Computed values

PBE0-D3(BJ)//ωB97X-D3(BJ) gives the gas-phase dissociative electron attachment e⁻ + SeCl4 → SeCl3 + Cl⁻ (remark: not checked against measurements) a minimum energy thermochemically required for the reaction at 0 K of -1.65 eV.
B2GP-PLYP-D3(BJ)//ωB97X-D3(BJ) gives the gas-phase ion-pair formation e⁻ + BH(OH)2 → B(OH)2⁺ + H⁻ + e⁻ (remark: not checked against measurements) a minimum energy thermochemically required for the reaction at 0 K of 10.68 eV.
r2SCAN-D4//ωB97X-D3(BJ) gives dissociative electron attachment to gas-phase Se(SiH3)Cl forming SiH3⁻ and SeCl (remark: not checked against measurements) a minimum energy thermochemically required for the reaction at 0 K of 1.58 eV.
r2SCAN-D4//ωB97X-D3(BJ) predicts that the gas-phase ion-pair formation e⁻ + GeClI → GeI⁺ + Cl⁻ + e⁻ (remark: not checked against measurements) has a minimum energy thermochemically required for the reaction at 0 K of 7.70 eV.
ωB97M-V//ωB97X-D3(BJ) predicts that the gas-phase dissociative ionization e⁻ + RuMeCl2 → RuMeCl + Cl⁺ + 2 e⁻ (remark: not checked against measurements; a ground state's spin is unsure) has a minimum energy thermochemically required for the reaction at 0 K of 16.58 eV.
B2GP-PLYP-D3(BJ)//ωB97X-D3(BJ) gives the gas-phase dissociative electron attachment e⁻ + Al(C5Me5) → Al⁻ + C5Me5 (remark: not checked against measurements) a minimum energy thermochemically required for the reaction at 0 K of 3.55 eV.
r2SCAN-D4//ωB97X-D3(BJ) gives the gas-phase dissociative electron attachment e⁻ + NHSiMe3 → (CH3)3SiN + H⁻ (parent molecule: trimethylsilylaminyl radical) (remark: not checked against measurements) a minimum energy thermochemically required for the reaction at 0 K of 3.38 eV.
r2SCAN-D4//ωB97X-D3(BJ) predicts that O⁻ formation from gaseous SbOCl by electron-induced ion-pair dissociation, leaving SbCl⁺ (remark: not checked against measurements) has a minimum energy thermochemically required for the reaction at 0 K of 11.50 eV.